DFT results

Formula  Space group  Case  Method  Remark  Result
zinc-blende GaAs  F-43m  silicon–copper defect pair (SiAs–CuGa), charge -1, atom: As with 1 Cu at 2.35 Å and 3 Ga at 2.43 to 2.46 Å, 2.4 Å from the defect  r²SCAN ΔSCF  such values missed their lab check; one k-point can split like atoms by about 0.3 eV  As 3d BE shift vs. pristine crystal -0.61 eV; initial-state term of ΔEB(As 3d) (defective minus perfect crystal) -0.54 eV; final-state term of the As 3d CLS (referenced to the defect-free bulk) -0.07 eV
sinoite (Si2N2O)  -  diffusion of interstitial aluminum, path: the lowest for long-range travel along one line, charge +3  HSE06  not checked against measurements  ΔP_min, lowest principal value of the transition-state elastic dipole tensor less the orientational average of the ground-state one (P > 0 for expansion) 0.8 eV; middle eigenvalue of ΔP = P_saddle − ⟨P_ground state⟩, with ⟨ ⟩ the average over orientations (positive for lattice expansion) 12.4 eV; highest principal value of the activation elastic dipole tensor (saddle point minus orientation-averaged ground state, positive for expansion) 19.8 eV
vapor-phase ligand metathesis of GeH2(CH2CH3)2 with Zn(C2H5)2 giving GeH(CH2CH3)3 and ZnH(C2H5)  -  -  transition-state theory with Eckart tunneling on ωB97M-V//ωB97X-D3(BJ)  not checked against measurements  log10 of the per-collision reaction probability at 100 °C in the high-pressure limit -25.2; log10 of the per-collision reaction probability at 200 °C in the high-pressure limit -21.4; log10 of the per-collision reaction probability at 300 °C in the high-pressure limit -18.8; log10 of the per-collision reaction probability at 400 °C in the high-pressure limit -17.0
unsupported 6-cation-layer ZrO2 (-111) slab cleaved from the monoclinic P21/c phase  -  bare, doped with 1 Ba for Zr and 1 O vacancy per 44 Å² cell, dopants in the outermost cation layer  r²SCAN+rVV10  this method missed its lab check  E_seg(Ba) from mid-film, negative when favorable -2.892 eV per Ba
slab of W(110) with preadsorbed O (0.50 ML, 2×1 pattern, threefold hollow positions) and 21.2 F atoms subsequently adsorbed per nm²  -  reaction 1/2 F2(g) → F(surface), 1.13 nm² cell  rev-vdW-DF2//r²SCAN+rVV10  r2SCAN+rVV10 missed its lab check; a rebuilt layer, which a real surface needn't reach  mean reaction energy between zero coverage and this coverage -3.26 eV; average reaction energy from 14.1 per nm² to this coverage -2.95 eV
wurtzite GaN  P63mc  Au on Ga's site, charge -1, spin 1/2, about C3v symmetry, nucleus: Ga with 4 N at 1.95 to 1.96 Å, 5.19 Å from the atom with the most spin  r²SCAN on HSE06 geometries  the isotropic part lacks core polarization; in a test radical the isotropic part was over 25% off the all-electron value  gallium-69 contact hyperfine constant -5.93 MHz; b(⁶⁹Ga) (axial hf term, A∥ = a + 2b) 0.24 MHz
2H-stacked MoS2 (P63/mmc) in which fluorine substitutes for 2.08% of the sulfur atoms (impurity density 7.7×10²⁰ cm⁻³)  -  bulk layered crystal, periodic array of neutral dopants, at the undoped r2SCAN+rVV10 lattice, site symmetry m, no spin-orbit coupling  TASK on r²SCAN+rVV10 geometries  not checked against measurements; another form is close in energy, and other methods may prefer it; one dopant per cell can't show mixed charge states  host-band free-carrier density normalised to the dopant density 0.00
SiOCN glass (H atomic fraction 11%, model stoichiometry Si40O40N18C10H14)  -  reaction Si-C + HCl → Si-Cl + H-C of one molecule with one Si-C bond, at one 1.88 Å bond picked as typical, with the attacked Si bonded to 2 O, 1 N and 1 C, and the leaving C to 4 Si at angles of 105°, 111° and 122° to the bond  rev-vdW-DF2 on r²SCAN+rVV10 geometries  not checked against measurements; the glass is a bond-switching model  reactant complex energy with respect to the isolated molecule and the empty glass -0.43 eV
the reactant complex of the gas-phase oxidative addition RuCl4 + N2H4 → Ru(NH2)2Cl4  -  singlet  ωB97X-D3(BJ)  spin-contaminated  scissile N–N bond distance 1.44 angstrom; Mayer bond order of the N-N bond cleaved in the reaction 1.05; Ru–N distance for the shorter bond formed in the reaction 2.15 angstrom; Mayer bond order of the shorter Ru-N bond formed in the reaction 0.52; ruthenium–nitrogen distance of the longer bond formed during the reaction 3.14 angstrom; Mayer bond order of the longer Ru-N bond formed in the reaction 0.04
rutile GeO2  P42/mnm  arsenic substitutional on germanium (AsGe), net spin 1 μB at charge 0 and 0 μB at charge -1  HSE06  one charge is never the lowest (negative U); from an extrapolated curve; such values missed their lab check  E_rel (q = -1, from the q = 0 geometry) 1.01 eV; Huang–Rhys factor on the q = -1 potential energy surface, starting from the q = 0 structure 14
bare AlN(10-10)  -  ordered monolayer of the phosphonic acid C11H23O3P (R-PO(OH)2 → RPO3H* + H*, R = undec-10-enyl, H* on a surface anion), 2.59 molecules per nm², 2 per cell  r²SCAN+rVV10 on rev-vdW-DF2 geometries  not checked against measurements; protons moved, so the layer isn't quite the equation's product  ΔE_rxn per molecule (vs uncoated surface + gas, negative if favourable) -7.61 eV
the gas-phase ligand exchange Rh(Me-amd)(CO)2 + AlCl3 → RhCl(CO)2 + Al(Me-amd)Cl2  -  Me-amd: N,N'-dimethylacetamidinate  ωB97M-V//ωB97X-D3(BJ)  not checked against measurements  heat of reaction ΔH at 298 K -24.1 kJ mol⁻¹; Gibbs free energy change for the reaction at 100 °C and 1 bar -30.3 kJ mol⁻¹; Gibbs free energy change for the reaction at 200 °C and 1 bar -31.7 kJ mol⁻¹; Gibbs free energy change for the reaction at 300 °C and 1 bar -33.0 kJ mol⁻¹; Gibbs free energy change for the reaction at 400 °C and 1 bar -34.2 kJ mol⁻¹
HfSi2  Cmcm  unsupported nanowire of diameter 1.3 nm with its axis along [100], made, 30 atoms per repeat, as Hf10Si20  r2SCAN  partly reconstructed from the ideal cut  Fermi-level DOS per atom 0.436 states/(eV atom)
bare C54-TiSi2(001)  -  C atom (bonded to 3 H and N; one of 8 alike) of intact adsorbed Ti(NMe2)4, coverage 0.64 per nm²  RPBE ΔSCF on r²SCAN+rVV10 geometries  its lab check passed, but had no case like this; the thin slab distorts; the surface is metastable, as it has a lower form; partly dissociated, with a bond stretched by over 18%  C 1s core-level binding energy relative to EF (calibrated against one experimental peak) 285.44 eV
hexagonal La2O3  P-3m1  zirconium–aluminum defect pair (ZrLa–AlLa), charge 0, spin 1/2, about Cs symmetry, nucleus: La with 7 O at 2.40 to 2.65 Å, 4.01 Å from the atom with the most spin, mean of 2 alike  DD-PBE0 on HSE06 geometries  this charge is never the stable one  atomic spin population (Voronoi partitioning) 0.004 electrons
gas-phase activation of H2O by Ir(Me-amd)(CO) to give the oxidative addition product IrH(Me-amd)(OH)(CO)  -  Me-amd: N,N'-dimethylacetamidinate  PW6B95-D3(BJ)//ωB97X-D3(BJ)  the same calculation in ωB97M-V missed its lab check on activation energies  enthalpy of activation at 298 K (singlet pathway, from separated reactants) -32.9 kJ mol⁻¹
HfZrO4  Pc  Mg on Hf's site next to W on Hf's site, polar orthorhombic phase, Hf and Zr in alternate (001) planes, charge -2, spin 1, about C1 symmetry, nucleus: Mg with 6 O at 2.07 to 2.30 Å, part of the defect, 3.57 Å from the atom with the most spin  HSE06  the isotropic part lacks core polarization  principal value of A(²⁵Mg) with the lowest magnitude -0.68 MHz; ²⁵Mg A-tensor eigenvalue ranked second by absolute value -0.69 MHz; ²⁵Mg principal hyperfine coupling constant of largest magnitude -1.07 MHz
amorphous InGaZnO_x (In/Ga/Zn molar ratio 3/2/1)  -  O atom (of those within 4 Å) whose 1s level changes most at an O vacancy (charge +2)  r²SCAN with a full core hole  such values missed their lab check; a learned potential made the glass; some sites aren't minima in HSE06; some sites include a lasting rearrangement of the glass  O K-edge NEXAFS onset shift from the defect-free reference at the same atom, averaged over 3 sites with 3 In nearest neighbors -0.79 eV; mean shift of the O K-edge absorption onset for the 4 sites coordinated by 3 In and 1 Ga, relative to the same atom in the defect-free structure 0.04 eV; O K-edge NEXAFS onset shift from the defect-free reference at the same atom, averaged over 3 sites with 4 In nearest neighbors -0.48 eV; mean shift of the O K-edge absorption onset for the 3 sites coordinated by 1 In and 2 Ga, relative to the same atom in the defect-free structure -0.10 eV; shift of the O K-edge absorption onset relative to the same atom without the defect, mean over the 5 sites bonded to 1 In, 1 Ga and 1 Zn 0.05 eV; shift of the O K-edge absorption onset relative to the same atom without the defect, mean over the 3 sites bonded to 1 In, 1 Ga and 2 Zn -0.33 eV
SiMe3Cl adsorbed on bare WC(0001), ending in W  -  coverage 1.14 per nm², intact  vdW-DF2  at best metastable, as a reacted form is lower in r2SCAN+rVV10  length of the shortest adsorbate-to-surface Cl-W bond 3.00 angstrom
RhCl(PF3)2* → Rh(PF3)2* + Cl* on Rh(211) precovered with 7.3 CO/nm²  -  1.78 nm² cell  rev-vdW-DF2  this method missed its lab check on clean surfaces' barriers; it may split as it lands  forward barrier Ea,fwd, referenced to the adsorbed reactant 0.14 eV
amorphous HfO2 with 6.7 OH per nm²  -  F atom (bonded to Ta, and to Hf of the surface; F-Ta 2.11 Å, F-surface Hf 2.18 Å) of intact adsorbed TaF5, coverage 0.84 per nm²  r²SCAN+rVV10  one small patch, and a learned potential made the glass  Δz above the uppermost heavy atom of the adsorbate-free surface -0.4 angstrom
amorphous In-Zn oxide (In:Zn = 1:1)  -  In atom (bonded to 5 O at 2.05 to 2.58 Å), defect-free, quenched sample 7  r2SCAN  such values missed their lab check, which had only other elements; a learned potential made the glass  QCC C_Q for In-115 -156 MHz; ηQ 0.85
individual iridium adatom on the surface of monolayer 1T-HfSe2  -  -  transition-state theory on PBEsol  the same calculation in r2SCAN+rVV10 missed its lab check on barriers; the prefactor is assumed, and may be tenfold off  site-to-site jump frequency per path along the easiest direction at 25 °C 200 s⁻¹; site-to-site jump frequency per path along the easiest direction at 100 °C 32000 s⁻¹; site-to-site jump frequency per path along the easiest direction at 250 °C 1.1e+07 s⁻¹; site-to-site jump frequency per path along the easiest direction at 400 °C 3.1e+08 s⁻¹
Ta  Im-3m  kink in the step along [001] on the (110) surface, unreconstructed, from the vicinal (10 5 -1) surface with kinks 8.2 Å apart and terraces 7.0 Å wide, mean over the Ta atoms with 11 neighbours within 3.41 Å  PBEsol  -  outward relaxation perpendicular to the vicinal surface relative to the bulk-terminated position 0.00 angstrom; average relative bond-length change Δd/d_bulk -0.4 %; εd − EF (occupied states only) -1.60 eV
Ta(CH3O)4(NH2)* → Ta(CH3O)3(NH2)* + CH3O* on the N-terminated ε-TaN(10-11) surface  -  -  RPBE//rev-vdW-DF2  a bond is so stretched that an adsorbate may be little more than its pieces; the top lies below the separated reactants or products  forward barrier Ea,fwd, referenced to the adsorbed reactant -0.06 eV
clean (111) surface of bixbyite Y2O3  -  reaction YCl3(py)* + 3 H* (on O) → Y vacancy holding 3 H + YCl3(py)(g) (py = pyridine) at a top Y atom (originally bonded to 5 O), 1.94 nm² cell  r²SCAN+rVV10  not checked against measurements; a state may be metastable  desorption energy of the etching product 6.59 eV
Ge–Se bond cleavage in GeH2(OH)-SeGeH3 (a cluster model of GeSe) by HBr in aqueous solution  -  3 further explicit waters, etchant at 1 mol/L, its parts already together, direct path with no adduct  ωB97M-V/SMD//B3LYP-D4  this method missed its lab check; the vibrations don't confirm a saddle  electronic energy of the transition state relative to the separated reactants (Ge-Br forms and Ge-Se breaks) 8.1 kJ/mol
bare ZnO(10-10) in the wurtzite structure  -  ordered monolayer of the sulfonic acid C8H18O3S (R-SO3H → RSO3* + H*, R = octyl, H* on a surface anion)  optB88-vdW on rev-vdW-DF2 geometries  this kind of calculation missed its lab check  packing density with the lowest energy per molecule among 2.39, 2.98 and 3.98 2.98 molecules/nm²
platinum at the coincidence-lattice interface of ruthenium (0001) with the titanium-terminated (111) face of TiN  -  one solute atom per 1.01 nm², matched at 16:13 surface cells, rotated by 13.9°, TiN strained by 0.3% and 0.3%  r2SCAN  this method missed its lab check; an idealized interface, with no sites tried inside the TiN; the conductor would break within itself first  free-surface minus interface segregation energy per solute atom (Rice-Wang, negative = embrittling), with the solute on the TiN fracture surface -0.45 eV; change in ideal work of separation per unit area on solute segregation, solute remaining on the TiN surface -0.07 J/m^2
amorphous In-Ga oxide (In:Ga = 1:2)  -  O atom (neighbours Ga at 1.87 Å (which has 4 O), In at 2.08 Å (5 O), In at 2.11 Å (5 O)), defect-free, quenched sample 8, 1 eV broadening, energy scale calibrated to ZnO's measured peak  r²SCAN with half a core hole  not checked against measurements; a learned potential made the glass  X-ray absorption cross-section σ at O K-edge peak 1 of 5 0.74 Mb; absolute height of the 2nd of 5 peaks in the oxygen K-edge absorption spectrum 1.06 Mb; maximum cross-section of the 3rd of 5 peaks in the O K-edge absorption spectrum 1.05 Mb; σ_abs at the 4th of 5 O K-edge maxima 0.82 Mb; σ_abs at the 5th of 5 O K-edge maxima 0.43 Mb
amorphous In-Ga-Zn oxide (In:Ga:Zn = 2:1:2)  -  O atom (bonded to 2 In and 1 Zn; 3.76 Å from the defect) at two interstitial H from a split H2 (charge 0; as one H on metal and a hydroxyl; the metals nearest to either H are In at 1.9 Å, Zn at 2.4 Å, Zn at 2.4 Å, Zn at 2.5 Å and Zn at 2.5 Å)  LAK on r²SCAN geometries  such values missed their lab check; a learned potential made the glass  ¹⁷O quadrupole coupling C_Q (eQV_zz/h) 4.49 MHz
amorphous Ga-Zn mixed oxide with a molar Ga-to-Zn ratio of 5:1  -  O atom (bonded to 3 Ga; 2.89 Å from the defect) (the higher in coupling of 2 such) at interstitial H (charge -1; as a hydroxyl; nearest metals Ga at 2.3 Å, Zn at 2.4 Å, Ga at 2.6 Å, Ga at 3.1 Å and Zn at 3.2 Å)  LAK on r²SCAN geometries  such values missed their lab check; a learned potential made the glass; metals trap two of the electrons  ¹⁷O quadrupole coupling C_Q (eQV_zz/h) 5.38 MHz